{"compound": "GeBi2Te4", "space_group": "R-3m", "system": "+2% biaxial strain in the (10-10) plane, other dimensions held", "method": "r2SCAN+rVV10", "orientationally averaged effective hole mass (harmonic average) [m_e]": 0.316, "strain energy per atom [meV per atom]": 5.560, "avg. in-plane stress (+ = tension) [GPa]": 1.262}
{"compound": "RhAgTl2Cl6", "space_group": "Fm-3m", "method": "HSE06 hybrid DFT", "remark": "doubtful: two programs disagree under PBEsol", "orientationally averaged effective hole mass (harmonic average) [m_e]": 1.571}